{"formula": "monolayer MoSi2N4 on Pd(110)", "xc": "r2SCAN+rVV10 with HSE06 band edges", "remark": "this method failed a lab check: a barrier's change between two contacts, against spectra", "n-SBH [eV]": 0.450, "p-SBH [eV]": 1.93}
{"formula": "hexagonal Mg (10-10) contact on orthorhombic YFeO3 (110)", "xc": "r2SCAN+rVV10 with HSE06 band edges", "remark": "this method failed a lab check: a barrier's change between two metals on one substrate", "n-SBH [eV]": 0.875, "p-SBH [eV]": 2.76}
{"formula": "Fm-3m Al(111) on I4/mmm Ba2ZnN2(110), fit 4", "xc": "r2SCAN+rVV10 with HSE06 band edges", "remark": "this method failed a lab check: a barrier's change between two metals on one substrate", "n-SBH [eV]": 0.00164, "p-SBH [eV]": 1.18}
{"formula": "fcc Pt (111) contact on monoclinic ScAl3N4 (010) [wurtzite (11-20)]", "xc": "r2SCAN+rVV10 with HSE06 band edges", "remark": "this method failed a lab check: a barrier's change between two metals on one substrate", "n-SBH [eV]": 2.97, "p-SBH [eV]": 2.07}
{"formula": "C40 NbGe2 (0001) contact on palmierite-type Ba3P2O8 (0001)", "xc": "r2SCAN+rVV10 with HSE06 band edges", "remark": "this method failed a lab check: a barrier's change between two metals on one substrate", "n-SBH [eV]": 2.94, "p-SBH [eV]": 4.12}
{"formula": "Mo (110)/LiYF4 (112) (scheelite structure) stack", "xc": "r2SCAN+rVV10 with HSE06 band edges", "n-SBH [eV]": 3.84}
{"formula": "hexagonal AlB2 (0001) contact on rhombohedral Ba2NF (0001)", "xc": "r2SCAN+rVV10 with HSE06 band edges", "remark": "this method failed a lab check: a barrier's change between two metals on one substrate", "n-SBH [eV]": 1.48, "p-SBH [eV]": 0.359}
{"formula": "ML GeSe supported on MoSi2 (110)", "xc": "r2SCAN+rVV10 with HSE06 band edges", "remark": "this method failed a lab check: a barrier's change between two contacts, against spectra", "n-SBH [eV]": 0.768, "p-SBH [eV]": 1.10}